crystal	space group	system	method	remark	result	measured
Mg2 S2 Se3 Zn3	Imm2	-	DD-r²SCANH+SOC	-	theoretical smallest direct gap 3.549 eV	-
Co2 Ge3 Rh1 Sc3	Amm2	-	PBEsol+DMFT	-	largest paramagnetic-state d-shell local moment at long times 0.247 μB; max. d-shell μ_inst 1.464 μB; quasi-particle mass in units of the bare band mass 1.321	-
Mn7 Pd3	C2/m	-	HSE06 hybrid DFT	-	theoretical band gap 0.0 eV	-
Ag1 Co4 Ru5	P4/mmm	keeping the Co₄AgAl₅ lattice	r2SCAN meta-GGA	-	density of states N(E) averaged over approximately EF ± 0.2 eV 1.299 states/eV per atom; spin polarisation near the Fermi level 16.41 %; largest local spin magnetic moment μ_spin 2.009 μB	-
O7 P4 Se1	P1̄	at 2 GPa	rev-vdW-DF2	doubtful	directional harmonic mean hole mass ⟨1/mh*⟩⁻¹ 2.534 m_e	-
Al2 N4 Sc1 Y1	I4̄m2	-	optB86b-vdW	doubtful: it includes the strain energy of another functional's geometry	formation enthalpy -1.5 eV per atom	-
Ca2 In2 Zn1	C2/m	-	SevenNet-l3i5 (machine-learned potential)	-	formation enthalpy -0.4 eV per atom	-
Ag1 Al4 Cu2	R3̄m	-	mBEEF	-	density of states N(E) averaged over approximately EF ± 0.2 eV 0.335 states/eV per atom	-
zinc-blende SnGe	-	-	PET-OMat-S (machine-learned potential)	-	average volume per atom 30 Å³ per atom	-
Mo3 S7 Te1 W1	P3m1	-	HSE06+D3(BJ)	-	theoretical smallest direct gap 1.458 eV	-
Ag2 Au6 Mn1	C2/m	ε_biax = +2.4% in the (100) plane	r2SCAN meta-GGA	-	d_max from Ag to its first coordination shell 3.030 Å; perpendicular strain ε⊥ along the (100) normal -2.509 %	-
F6 Ga1 Ti1	R3̄	-	DFT (PBEsol)	without LO-TO splitting	highest optical phonon frequency at Γ 597 cm^-1	-
As2 Ga4 N1 P1	P3m1	-	DFT (PBEsol)	-	average volume per atom 19 Å³ per atom	-
YIr2P2	P4/nmm	-	DFT-LDA	-	density of states N(E) averaged over approximately EF ± 0.2 eV 0.348 states/eV per atom	-
SnGeTe3	P-31m	-1% biaxial strain in the (0001) plane	rev-vdW-DF2	-	average volume per atom 31 Å³ per atom	-
Hg3 Mg1 Te4	R3m	-	DFT (PBEsol)	-	average volume per atom 34 Å³ per atom	-
Au1 S3 Sr1 Y1	Cmcm	-	HSE06 hybrid DFT	-	theoretical smallest direct gap 2.533 eV	-
Cu1 Hf1 Sn1	P6₃/mmc	-	DFT-LDA	-	average volume per atom 17 Å³ per atom	-
As2 Ni1 Sr1 Ti1	I4̄m2	-	DFT-LDA	-	average volume per atom 19 Å³ per atom	-
Bi2 O1 Pb5 Se1	P4/mmm	-	AM05	-	theoretical band gap 0.0 eV	-
B1 Fe2	I4/mcm	parallel spin configuration	DFT-LDA	-	magnetic moment 0.8 μ_B/atom	B1 Fe2 (Al2Cu type, I4/mcm): saturation moment per atom 1.28 μB (bulk magnetic measurements)
Na₂FeC₅N₆H₄O₃	Pnnm	ε_biax = -3% in the (001) plane, all other strains zero	DFT-LDA	-	electron effective mass m* 8.21 m_e	-
Si3 Sn4	R3m	-	DFT (PBEsol)	-	formation enthalpy 0.2 eV per atom	-
As1 Hg1 Sr1	P6̄m2	-	revTPSS	-	density of states N(E) averaged over approximately EF ± 0.2 eV 0.656 states/eV per atom; average Fermi velocity 4.886 10⁵ m/s	-
Si1 Sn7	P4̄m2	-	DFT (PBEsol)	-	formation enthalpy 0.1 eV per atom	-
Mg2 O6 Sb1 Sc1	R3	-	WC	-	theoretical smallest direct gap 3.949 eV	-
Br4 C4 S3	P1̄	-	rVV10	doubtful	electron effective mass m* 1.45 m_e	-
Cu1 O3 Si1	Pmma	ε_biax = -2.4% in the (001) plane	PET-OMat-S+D3(BJ) (machine-learned potential)	not the ground state	energy difference ΔE with respect to the unstrained lattice 6.959 meV/atom; mean in-plane stress (negative in compression) -4.052 GPa	-
Nb4 Se1 Te7	Cm	-	TPSS	doubtful: it includes the strain energy of another functional's geometry	formation enthalpy -0.5 eV per atom	-
Fe2 Mn1 Pd2 Pt1	C2/m	keeping the MnFe₂PtNi₂ lattice	DFT (PBEsol)	-	density of states N(E) averaged over approximately EF ± 0.2 eV 0.983 states/eV per atom; spin polarisation near the Fermi level 24.45 %; largest local spin magnetic moment μ_spin 2.875 μB	-
O3 Pb1 Si1	Amm2	-	WC	-	directional harmonic mean hole mass ⟨1/mh*⟩⁻¹ 0.338 m_e	-
CaHF	Pmmn	-	r2SCAN meta-GGA	-	directional harmonic mean hole mass ⟨1/mh*⟩⁻¹ 0.837 m_e; median of the optical transition energies 9.647 eV	-